Calculated properties

Formula & Space group & Case & Functional & Remark & Result \\
\hline
TaSi2 & P6222 & free-standing 0.87 nm thick (0001) film, 4 atomic layers & PBEsol on rescaled r2SCAN geometries & - & density of states at the Fermi level 0.668 states/(eV atom) \\
rutile germania & - & Mn replacing Ge (Mn$_\text{Ge}$), net spin 3 μB at charge 0 and 4 μB at charge -1 & r²SCAN & - & mass-weighted displacement ΔQ between the charge states (0/-1) 1.19 amu^½ Å; largest displacement of an atom between the charge states (0/-1) 0.12 Å \\
GaN (gallium nitride) & - & As-B pair (As$_\text{N}$–B$_\text{Ga}$), charge +4, C1 symmetry, local vibrational mode: the 2nd highest of 5 found about its light atoms & r²SCAN & further local modes may be missing & isotope shift of the harmonic wavenumber (¹⁰B in place of ¹¹B at the defect's B) 32.4 cm-1; isotope shift of the harmonic wavenumber (¹⁵N in place of ¹⁴N at an N 1.47 Å from the defect's B) -7.0 cm-1 \\
a-InZnO (In:Zn = 1:2) & - & O atom (bonded to 1 In and 3 Zn; 3.00 Å from the defect) at an O vacancy (charge 0; the missing O was bonded to 4 Zn; nearest metals Zn at 1.4 Å, Zn at 1.6 Å, Zn at 1.7 Å, Zn at 2.3 Å and Zn at 3.1 Å) & r²SCAN & such values missed their lab check; a learned potential made the glass & quadrupole coupling C_Q of ¹⁷O -2.96 MHz; field-gradient asymmetry η 0.47 \\
glassy Ga$_{2}$O$_{3}$ & - & Ga atom (with a share of the trapped electrons; neighbours O at 1.83, 1.87 and 1.97 Å; nearest metal Ga at 2.52 Å; 1.8 Å from the defect) at an O vacancy (charge 0; the missing O was bonded to 3 Ga; nearest metals Ga at 1.4 Å, Ga at 1.8 Å, Ga at 2.2 Å, Ga at 2.8 Å and Ga at 3.0 Å) & r2SCAN ΔSCF & not checked against measurements; a learned potential made the glass & core-level Ga 2p binding-energy shift (relative to its element's mean in the defect-free film) -0.45 eV \\
Ru(10$\bar{1}$0) + 6.5 Cl nm⁻² (terrace) & - & etch step *RuO2 + *Cl → RuO2Cl(g) (the Ru is an adatom, and takes Cl from the terrace), 0.92 nm² cell & rev-vdW-DF2//r2SCAN+rVV10 & not checked against measurements; its electronic state is in doubt; r2SCAN+rVV10's magnetism here may be an artefact; the open-shell product is less sure & overall barrier (largest rise from any state to a later one, desorption included) 5.19 eV \\
surface reaction CH$_{3}$CH$_{2}$I_ads → C$_{2}$H$_{5}$_ads + I_ads on Mo(110) with 3.6 × 10¹⁴ cm⁻² of preadsorbed PF$_{3}$ & - & 1.12 nm² cell & optB88-vdW//rev-vdW-DF2 & the same calculation in rev-vdW-DF2 missed its lab check on clean surfaces' barriers; further bonds break past the saddle & activation barrier from the adsorbed reactant 0.15 eV; reverse activation barrier from the separately adsorbed products 2.05 eV; energy of the transition state less that on the clean surface, both relative to the gas -0.53 eV \\
gas-phase dissociative ionization e⁻ + AlMe2(NC4H8) → AlMe(NC4H8) + CH3⁺ + 2 e⁻ & - & ligand: pyrrolidino & CCSD(T)//ωB97X-D3(BJ) & not checked against measurements & thermochemical threshold energy at 0 K 13.38 eV \\
Hf on Si's site near the interface of monoclinic HfO2(001) on amorphous SiO2 & - & 0.9 Å into the amorphous SiO2 from interface 2, at a site bonded to 4 O & r²SCAN & one site in one model; shallow levels aren't counted & stable charge across the gap of monoclinic HfO2 0.00 e \\
Sn & I41/amd & white-tin-type structure, in tension along [001], other stresses relaxed & r²SCAN & - & distance between the Sn-Sn neighbours that the load stretches most (at 0% tensile strain) 3.192 Å; distance between the Sn-Sn neighbours that the load stretches most (at 1% tensile strain) 3.224 Å; distance between the Sn-Sn neighbours that the load stretches most (at 2.5% tensile strain) 3.271 Å \\
near-interface oxygen vacancy in a-La$_{2}$O$_{3}$/a-SiO$_{2}$ & - & 4.9 Å into the amorphous La2O3 from interface 1, at a site bonded to 4 La & HSE & one site in one model & net spin moment (charge state +2) 0.00 μB; shortest distance across the vacancy, La-La (charge state +2) 4.70 Å \\
distorted, bare (100) slab of cubic TaN & - & B atom (bonded to 3 F, and to N of the surface) of intact adsorbed BF3, coverage 0.65 per nm² & RPBE ΔSCF on r2SCAN+rVV10 geometries & its lab check passed, but had no case like this; the thin slab distorts; the surface is metastable, as it has a lower form; the slab is probably too thin, so it may be 0.4 eV off & core-level B 1s binding energy (from the Fermi level, calibrated to one measured line) 194.41 eV \\
the reaction CHCHC* → CHC* + CH* on Ni-terminated δ-Ni2Si(100) (axes b < a < c) precovered with 15.3 Si per nm² & - & 1.05 nm² cell & RPBE//rev-vdW-DF2 & not checked against measurements & reaction energy (each species adsorbed separately) -0.09 eV \\
initially bare Cu$_{2}$O(111) with 7.3 O per nm² removed and 2 Cl put in place of each & - & removal of one surface atom as CuCl(g), 1.24 nm² cell & r2SCAN+rVV10 & not checked against measurements; a rebuilt layer, which a real surface needn't reach; an upper bound & removal energy (at the easiest site found, with any ligands taken from the surface) 2.60 eV \\
the reaction Ir(CH2CCH2)(CO)3* → Ir(CO)3* + CH2CCH2* on Ir(111) precovered with 6.2 CH3C per nm² & - & 1.61 nm² cell & harmonic transition-state theory on optB88-vdW//rev-vdW-DF2 & the same calculation in rev-vdW-DF2 missed its lab check on clean surfaces' barriers; an adsorbed state may be short-lived & log10 of the forward rate constant in s⁻¹ (200 °C) 10.1; log10 of the forward rate constant in s⁻¹ (300 °C) 10.6; log10 of the forward rate constant in s⁻¹ (400 °C) 10.9 \\
an N dangling bond (backed by two Ga and one Al) with added F near the interface of Al2O3 on Al0.25Ga0.75N(0001) & - & 1.3 Å into the Al0.25Ga0.75N from interface 2, the N face, (000-1), of Al0.25Ga0.75N against Al2O3 & TASK & one site in one model; shallow levels aren't counted; a lower structure may be missing; the passivant doesn't stay bonded at the defect; the defect moves or rebonds away from this site & stable charge with the Fermi level at the VBM of Al0.25Ga0.75N 0.00 e; stable charge with the Fermi level at the CBM of Al0.25Ga0.75N -2 e \\
a-SiO$_{2}$ (4.1 OH/nm²) & - & band of the antisymmetric C-H stretch of CH3 bonded to C (4 modes per cell) at the reacting site after the step O-H* + SiMe3(NEt2) → O-SiMe2(NEt2)* + CH4, 1.5 nm² cell & r2SCAN+rVV10 & not checked against measurements; one small patch, and a learned potential made the glass; the product may have lower forms & infrared intensity (per cell, field normal to the surface) 15 km/mol \\
the aqueous equilibrium [Zr(OH)4(H2O)2] + C4H7NO4 ⇌ [Zr(C4H5NO4)(OH)2(H2O)2] + 2 H2O & - & ligand, in any protonation state: iminodiacetate & r2SCAN-D4/SMD//B3LYP-D4 with no outer waters & not checked against measurements, and ωB97M-V/SMD's mean absolute error on binding constants is 9.3 log units & log10 of the equilibrium constant at 25 °C 13.5 \\
orthorhombic antimony triselenide & Pnma & Rh replacing Sb (Rh$_\text{Sb}$), on the 4c site with 5 Se neighbours at a mean 2.84 Å & HSE & this charge state isn't settled & distance from the Rh atom to its nearest neighbour, Se (charge +2) 2.43 Å; displacement of the Rh atom from the lattice site (charge +2) 0.39 Å; distance from the Rh atom to its nearest neighbour, Se (charge 0) 2.36 Å; displacement of the Rh atom from the lattice site (charge 0) 0.29 Å; distance from the Rh atom to its nearest neighbour, Se (charge -1) 2.51 Å; displacement of the Rh atom from the lattice site (charge -1) 0.28 Å \\
a-InGaO (In:Ga = 3:1) & - & In atom (bonded to 6 O at 2.07 to 2.53 Å), defect-free, quenched sample 6 & r²SCAN & such values missed their lab check, which had only other elements; a learned potential made the glass; the sign means little, as η is near 1 & quadrupole coupling C_Q of ¹¹⁵In -175 MHz; field-gradient asymmetry η 0.97 \\
hydroxylated monoclinic HfO2(-111), with 2.3 terminal OH and 2.3 bridging OH per nm² & - & C atom (in C6H18N3Sn; bonded to 3 H and N; one of 6 alike) of the adsorbed product of the step O-H* + Sn(NMe2)4 → O-Sn(NMe2)3* + HNMe2, coverage 0.76 per nm² & r2SCAN+rVV10 & the product may have lower forms & shortest bond length C-H 1.09 Å; longest bond length C-H 1.10 Å; bond length C-N 1.49 Å; height above the adsorbate-free surface's top heavy atom 1.2 Å \\
polar o-HfO$_{2}$ with 12.5% of the cations replaced by Al and 3.12% of the O sites left vacant as compensation & - & (111) film at -2% biaxial strain, one quasi-random Hf28Al4O62 cell, uniform polarization reversal through the tetragonal structure & r2SCAN+rVV10 & this method missed its lab check; a more distorted form of the stress-free polar phase is lower; the path passes a structure below both polar states; the tetragonal structure is distorted; real films switch at far lower fields & intrinsic coercive field from the path's steepest slope (forward) 12.8 MV/cm; intrinsic coercive field from the path's steepest slope (backward) 23.3 MV/cm \\
lone V ad-atom on Fe(100) & - & - & transition-state theory on r2SCAN+rVV10 with RPBE's prefactor & this method missed its lab check on barriers; functionals disagree on its spin & rate per path of hopping in the easiest direction (25 °C) 12000 s⁻¹; rate per path of hopping in the easiest direction (100 °C) 590000 s⁻¹; rate per path of hopping in the easiest direction (250 °C) 4.8e+07 s⁻¹; rate per path of hopping in the easiest direction (400 °C) 5.6e+08 s⁻¹ \\
freestanding (001)-oriented film of TiO$_{2}$ in the α-PbO$_{2}$ structure (Pbcn, 6 cation layers thick) & - & indexed on a 4.5 × 5.5 × 4.9 Å cell, 2×1 cell, with 5 H2O taken up on each face per 50 Å² cell & r2SCAN+rVV10 & the same calculation in HSE06 missed its lab check; some molecules are loosely bound and turn easily; sensitive to the arrangement of H; the k-mesh can miss a band edge & ionisation energy (from the bulk band edge, mean of both faces) 6.70 eV \\